- gas-phase dissociative electron attachment e⁻ + Mo(NtBu)(OH) → Mo(NtBu)⁻ + OH: B2GP-PLYP-D3(BJ)//ωB97X-D3(BJ) (remark: not checked against measurements; spin-contaminated) thermochemical threshold Eth(0 K) 4.50 eV
- the gas-phase dissociative electron attachment e⁻ + YCl3(AsH3) → YCl2(AsH3)⁻ + Cl: PBE0-D3(BJ)//ωB97X-D3(BJ) (remark: not checked against measurements; a ground state's spin is unsure) thermochemical threshold Eth(0 K) 4.51 eV
- gas-phase dissociative ionization e⁻ + ScCl3(NCMe) → ScCl3⁺ + MeCN + 2 e⁻, NCMe: acetonitrile: PBE0-D3(BJ)//ωB97X-D3(BJ) (remark: not checked against measurements) thermochemical threshold Eth(0 K) 12.11 eV
- gas-phase dissociative ionization e⁻ + SnMe3(GeH3) → SnMe3⁺ + GeH3 + 2 e⁻: ωB97M-V//ωB97X-D3(BJ) (remark: not checked against measurements) thermochemical threshold Eth(0 K) 9.06 eV